Computed values

Within ωB97M-V/SMD//B3LYP-D4 with no outer waters, the aqueous conversion of [SbCl2(OH)(H2O)] (seesaw, singlet) to [SbCl2(OH)(H2O)2] (square pyramidal, singlet) (stoichiometry completed with H₂O(l)) (remark: not checked against measurements) is found to have a standard Gibbs free energy change at 25 °C of 9.2 kJ mol⁻¹.
the aqueous conversion of [Zn(C2H7O7P2)(H2O)4]⁺ (octahedral, singlet, ligand bound by 2 phosphoryl O, protonated at alcohol O and phosphoryl O ×3) to [Zn(C2H7O7P2)(H2O)4]⁺ (octahedral, singlet, ligand bound by 1 alcohol OH and 1 phosphoryl O, protonated at coordinated alcohol O and phosphoryl O ×3) (ligand, in any protonation state: 1-hydroxyethane-1,1-diphosphonate) was studied in PBE0-D3(BJ)/SMD//B3LYP-D4 with no outer waters (remark: not checked against measurements), where its standard Gibbs free energy change at 25 °C equals -2.4 kJ mol⁻¹.
the aqueous conversion of [Hf(O2)(OH)4(H2O)]²⁻ (distorted pentagonal bipyramidal, singlet, ligand bound by 2 O) to [Hf(HO2)(OH)5]²⁻ (octahedral, singlet, ligand bound by 1 O, protonated at O) (balanced by liquid water; ligand, in any protonation state: peroxide) was studied in LC-ωPBE-D3(BJ)/SMD//B3LYP-D4 with no outer waters (remark: not checked against measurements), where its standard Gibbs free energy change at 25 °C equals -2.6 kJ mol⁻¹.
the aqueous conversion of [Ta(C6H4O2)2(OH)(H2O)2] (pentagonal bipyramidal, singlet, ligand bound by 4 phenolic O) to [Ta(C6H4O2)(C6H5O2)(OH)2(H2O)2] (pentagonal bipyramidal, singlet, ligand bound by 3 phenolic O, protonated at phenolic O) (balanced by liquid water; ligand, in any protonation state: catecholate) was studied in ωB97M-V/SMD//B3LYP-D4 with 12 explicit outer waters and a learned potential's vibrations (remark: not checked against measurements; unsure by about 10 kJ/mol), where its standard Gibbs free energy change at 25 °C equals 30.0 kJ mol⁻¹.
Within ωB97M-V/SMD//B3LYP-D4 with 12 explicit outer waters and a learned potential's vibrations, the aqueous conversion of [Hg(C3H4N2)(OH)(H2O)2]⁺ (seesaw, singlet, ligand bound by 1 ring N, protonated at ring N) to [Hg(C3H4N2)(OH)(H2O)]⁺ (T-shaped, singlet, ligand bound by 1 ring N, protonated at ring N) (balanced by liquid water; ligand, in any protonation state: pyrazole) (remark: not checked against measurements; unsure by about 10 kJ/mol; a structure keeps a stray imaginary mode) is found to have a standard Gibbs free energy change at 25 °C of 9.0 kJ mol⁻¹.
the aqueous conversion of [Ce(C2H3O2)(OH)(H2O)5]⁺ (distorted dodecahedral, doublet, ligand bound by 2 carboxyl O) to [Ce(C2H3O2)(OH)(H2O)3]⁺ (pentagonal pyramidal, doublet, ligand bound by 2 carboxyl O) (balanced by liquid water; ligand, in any protonation state: acetate) was studied in ωB97M-V/SMD//B3LYP-D4 with no outer waters (remark: not checked against measurements), where its standard Gibbs free energy change at 25 °C equals 2.0 kJ mol⁻¹.
the aqueous conversion of [B(C6H6O7)(OH)(H2O)] (tetrahedral, singlet, ligand bound by 1 alcohol O and 1 carboxyl O, protonated at carboxyl O ×2) to [B(C6H6O7)(OH)] (trigonal planar, singlet, ligand bound by 1 alcohol O and 1 carboxyl O, protonated at carboxyl O ×2) (balanced by liquid water; ligand, in any protonation state: citrate) was studied in PBE0-D3(BJ)/SMD//B3LYP-D4 with no outer waters (remark: not checked against measurements), where its standard Gibbs free energy change at 25 °C equals -6.3 kJ mol⁻¹.
the aqueous conversion of [Ru(OH)3(H2O)3]⁺ (octahedral, triplet) to [Ru(OH)3(H2O)2]⁺ (trigonal bipyramidal, singlet) (balanced by liquid water) was studied in r2SCAN-D4/SMD//B3LYP-D4 with no outer waters (remark: not checked against measurements), where its standard Gibbs free energy change at 25 °C equals 5.4 kJ mol⁻¹.
the aqueous conversion of [Bi(C3H4N2)(OH)(H2O)5]²⁺ (distorted pentagonal bipyramidal, singlet, ligand bound by 1 ring N, protonated at ring N) to [Bi(C3H4N2)(OH)(H2O)4]²⁺ (pentagonal pyramidal, singlet, ligand bound by 1 ring N, protonated at ring N) (balanced by liquid water; ligand, in any protonation state: imidazole) was studied in PBE0-D3(BJ)/SMD//B3LYP-D4 with no outer waters (remark: not checked against measurements), where its standard Gibbs free energy change at 25 °C equals -9.0 kJ mol⁻¹.
the aqueous conversion of [Y(NH3)(H2O)7]³⁺ (square antiprismatic, singlet) to [Y(NH3)(H2O)6]³⁺ (capped trigonal prismatic, singlet) (balanced by liquid water) was studied in r2SCAN-D4/SMD//B3LYP-D4 with no outer waters (remark: not checked against measurements), where its standard Gibbs free energy change at 25 °C equals 13.3 kJ mol⁻¹.
Within ωB97M-V/SMD//B3LYP-D4 with 12 explicit outer waters and a learned potential's vibrations, the aqueous conversion of [YF2(OH)(H2O)5] (square antiprismatic, singlet) to [YF2(OH)(H2O)3] (octahedral, singlet) (stoichiometry completed with H₂O(l)) (remark: not checked against measurements; unsure by about 10 kJ/mol) is found to have a standard Gibbs free energy change at 25 °C of 2.0 kJ mol⁻¹.
the aqueous conversion of [ZrF(OH)2(H2O)4]⁺ (pentagonal bipyramidal, singlet) to [ZrF(OH)2(H2O)5]⁺ (dodecahedral, singlet) (balanced by liquid water) was studied in ωB97M-V/SMD//B3LYP-D4 with no outer waters (remark: not checked against measurements), where its standard Gibbs free energy change at 25 °C equals 20.3 kJ mol⁻¹.
the aqueous conversion of [Zn(CH4N2S)(H2O)5]²⁺ (octahedral, singlet, ligand bound by 1 S) to [Zn(CH4N2S)(H2O)3]²⁺ (tetrahedral, singlet, ligand bound by 1 S) (balanced by liquid water; ligand, in any protonation state: thiourea) was studied in ωB97M-V/SMD//B3LYP-D4 with no outer waters (remark: not checked against measurements), where its standard Gibbs free energy change at 25 °C equals 10.4 kJ mol⁻¹.
the aqueous conversion of [Cu(C3H10N2)(H2O)3]²⁺ (square pyramidal, doublet, ligand bound by 2 amine N) to [Cu(C3H10N2)(H2O)2]²⁺ (square planar, doublet, ligand bound by 2 amine N) (balanced by liquid water; ligand, in any protonation state: 1,3-diaminopropane) was studied in PBE0-D3(BJ)/SMD//B3LYP-D4 with no outer waters (remark: not checked against measurements; a structure keeps a stray imaginary mode), where its standard Gibbs free energy change at 25 °C equals 9.1 kJ mol⁻¹.
Within LC-ωPBE-D3(BJ)/SMD//B3LYP-D4 with no outer waters, the aqueous conversion of [NbO(C2H3O2)(OH)2(H2O)] (distorted octahedral, singlet, ligand bound by 2 carboxyl O) to [NbO(C2H3O2)(OH)2(H2O)2] (octahedral, singlet, ligand bound by 1 carboxyl O) (balanced by liquid water; ligand, in any protonation state: acetate) (remark: not checked against measurements) is found to have a standard Gibbs free energy change at 25 °C of 7.3 kJ mol⁻¹.
Within ωB97M-V/SMD//B3LYP-D4 with no outer waters, the aqueous conversion of [Mg(C2H4NO2)(H2O)4]⁺ (octahedral, singlet, ligand bound by 1 amine N and 1 carboxyl O) to [Mg(C2H4NO2)(H2O)5]⁺ (octahedral, singlet, ligand bound by 1 carboxyl O) (balanced by liquid water; ligand, in any protonation state: glycinate) (remark: not checked against measurements) is found to have a standard Gibbs free energy change at 25 °C of 20.8 kJ mol⁻¹.
the aqueous conversion of [Ru(NH2OH)3(H2O)3]³⁺ (octahedral, doublet, ligand bound by 2 O on N and 1 amine N, protonated at O on N and amine N ×2) to [Ru(NH2OH)3(H2O)3]³⁺ (octahedral, doublet, ligand bound by 1 O on N and 2 amine N, protonated at O on N ×2 and amine N) (ligand, in any protonation state: hydroxylamine) was studied in LC-ωPBE-D3(BJ)/SMD//B3LYP-D4 with no outer waters (remark: not checked against measurements), where its standard Gibbs free energy change at 25 °C equals -10.7 kJ mol⁻¹.
the aqueous conversion of [In(C2H3O2)2(H2O)4]⁺ (octahedral, singlet, ligand bound by 2 carboxyl O) to [In(C2H3O2)2(H2O)3]⁺ (pentagonal bipyramidal, singlet, ligand bound by 4 carboxyl O) (balanced by liquid water; ligand, in any protonation state: acetate) was studied in ωB97M-V/SMD//B3LYP-D4 with no outer waters (remark: not checked against measurements), where its standard Gibbs free energy change at 25 °C equals -16.8 kJ mol⁻¹.
Within LC-ωPBE-D3(BJ)/SMD//B3LYP-D4 with no outer waters, the aqueous conversion of [Ta(H3SiO4)2(OH)3(H2O)] (distorted octahedral, singlet, ligand bound by 2 O, protonated at O ×6) to [Ta(H3SiO4)2(OH)3] (trigonal bipyramidal, singlet, ligand bound by 2 O, protonated at O ×6) (balanced by liquid water; ligand, in any protonation state: silicate) (remark: not checked against measurements) is found to have a standard Gibbs free energy change at 25 °C of 18.6 kJ mol⁻¹.
the aqueous conversion of [Sn(C5H7O2)(H2O)2]⁺ (seesaw, singlet, ligand bound by 2 carbonyl O) to [Sn(C5H7O2)(H2O)3]⁺ (square pyramidal, singlet, ligand bound by 2 carbonyl O) (balanced by liquid water; ligand, in any protonation state: acetylacetonate) was studied in ωB97M-V/SMD//B3LYP-D4 with 12 explicit outer waters and a learned potential's vibrations (remark: not checked against measurements; unsure by about 10 kJ/mol), where its standard Gibbs free energy change at 25 °C equals 4.0 kJ mol⁻¹.
Within PBE0-D3(BJ)/SMD//B3LYP-D4 with no outer waters, the aqueous conversion of [Bi(NO3)(H2O)7]²⁺ (square antiprismatic, singlet, ligand bound by 1 O) to [Bi(NO3)(H2O)6]²⁺ (dodecahedral, singlet, ligand bound by 2 O) (balanced by liquid water; ligand, in any protonation state: nitrate) (remark: not checked against measurements) is found to have a standard Gibbs free energy change at 25 °C of -5.3 kJ mol⁻¹.
the aqueous conversion of [Ti(C2O4)(OH)(H2O)3]⁺ (distorted octahedral, singlet, ligand bound by 2 carboxyl O) to [TiO(C2HO4)(H2O)4]⁺ (octahedral, singlet, ligand bound by 1 carboxyl O, protonated at carboxyl O) (balanced by liquid water; ligand, in any protonation state: oxalate) was studied in ωB97M-V/SMD//B3LYP-D4 with no outer waters (remark: not checked against measurements), where its standard Gibbs free energy change at 25 °C equals 8.5 kJ mol⁻¹.
Within LC-ωPBE-D3(BJ)/SMD//B3LYP-D4 with no outer waters, the aqueous conversion of [In(C2H7NO)2(H2O)2]³⁺ (distorted octahedral, singlet, ligand bound by 2 alcohol OH and 2 amine N, protonated at coordinated alcohol O ×2) to [In(C2H7NO)(C2H8NO)(OH)(H2O)3]³⁺ (octahedral, singlet, ligand bound by 1 alcohol OH and 1 amine N, protonated at alcohol O, amine N and coordinated alcohol O) (balanced by liquid water; ligand, in any protonation state: ethanolamine) (remark: not checked against measurements) is found to have a standard Gibbs free energy change at 25 °C of 32.1 kJ mol⁻¹.
the aqueous conversion of [Mg(NH3)(H2O)5]²⁺ (octahedral, singlet) to [Mg(NH3)(H2O)4]²⁺ (trigonal bipyramidal, singlet) (stoichiometry completed with H₂O(l)) was studied in ωB97M-V/SMD//B3LYP-D4 with no outer waters (remark: not checked against measurements), where its standard Gibbs free energy change at 25 °C equals 16.7 kJ mol⁻¹.
Within ωB97M-V/SMD//B3LYP-D4 with no outer waters, the aqueous conversion of [Cu(C2H5O7P2)(H2O)4]⁻ (distorted square pyramidal, doublet, ligand bound by 1 phosphoryl O, protonated at alcohol O and phosphoryl O) to [Cu(C2H5O7P2)(H2O)2]⁻ (seesaw, doublet, ligand bound by 2 phosphoryl O, protonated at alcohol O and phosphoryl O) (balanced by liquid water; ligand, in any protonation state: 1-hydroxyethane-1,1-diphosphonate) (remark: not checked against measurements) is found to have a standard Gibbs free energy change at 25 °C of -7.5 kJ mol⁻¹.
Within ωB97M-V/SMD//B3LYP-D4 with no outer waters, the aqueous conversion of [Ti(C2H4NO2)(OH)3(H2O)] (distorted octahedral, singlet, ligand bound by 1 O on N and 1 carbonyl O, protonated at amide N) to [Ti(C2H4NO2)(OH)3] (trigonal bipyramidal, singlet, ligand bound by 1 O on N and 1 carbonyl O, protonated at amide N) (balanced by liquid water; ligand, in any protonation state: acetohydroxamate) (remark: not checked against measurements) is found to have a standard Gibbs free energy change at 25 °C of -1.9 kJ mol⁻¹.
the aqueous conversion of [Au(C2H4NO2)(H2O)] (linear, singlet, ligand bound by 1 amine N) to [Au(C2H5NO2)(OH)] (linear, singlet, ligand bound by 1 amine N, protonated at carboxyl O) (balanced by liquid water; ligand, in any protonation state: glycinate) was studied in r2SCAN-D4/SMD//B3LYP-D4 with no outer waters (remark: not checked against measurements), where its standard Gibbs free energy change at 25 °C equals -5.9 kJ mol⁻¹.
Within PBE0-D3(BJ)/SMD//B3LYP-D4 with no outer waters, the aqueous conversion of [Ag(NH2OH)2(H2O)]⁺ (T-shaped, singlet, ligand bound by 2 amine N, protonated at O on N ×2) to [Ag(NH2OH)2]⁺ (linear, singlet, ligand bound by 2 amine N, protonated at O on N ×2) (balanced by liquid water; ligand, in any protonation state: hydroxylamine) (remark: not checked against measurements) is found to have a standard Gibbs free energy change at 25 °C of -0.6 kJ mol⁻¹.
Within ωB97M-V/SMD//B3LYP-D4 with no outer waters, the octahedral-to-trigonal-bipyramidal conversion of singlet [GeF4(OH)(H2O)]⁻ into singlet [GeF4(OH)]⁻ in water (stoichiometry completed with H₂O(l)) (remark: not checked against measurements) is found to have a standard Gibbs free energy change at 25 °C of -3.5 kJ mol⁻¹.
Within LC-ωPBE-D3(BJ)/SMD//B3LYP-D4 with no outer waters, the aqueous conversion of [Ti(OH)4(H2O)2] (distorted octahedral, singlet) to [Ti(OH)4] (tetrahedral, singlet) (balanced by liquid water) (remark: not checked against measurements) is found to have a standard Gibbs free energy change at 25 °C of -33.4 kJ mol⁻¹.
Within PBE0-D3(BJ)/SMD//B3LYP-D4 with no outer waters, the aqueous conversion of [Mn(C3H4N2)(OH)(H2O)4]⁺ (distorted octahedral, sextet, ligand bound by 1 ring N, protonated at ring N) to [Mn(C3H4N2)(OH)(H2O)3]⁺ (trigonal bipyramidal, sextet, ligand bound by 1 ring N, protonated at ring N) (balanced by liquid water; ligand, in any protonation state: imidazole) (remark: not checked against measurements) is found to have a standard Gibbs free energy change at 25 °C of -7.4 kJ mol⁻¹.
the aqueous conversion of [LaCl(OH)(H2O)7]⁺ (capped square antiprismatic, singlet) to [LaCl(OH)(H2O)6]⁺ (dodecahedral, singlet) (balanced by liquid water) was studied in LC-ωPBE-D3(BJ)/SMD//B3LYP-D4 with no outer waters (remark: not checked against measurements), where its standard Gibbs free energy change at 25 °C equals -13.1 kJ mol⁻¹.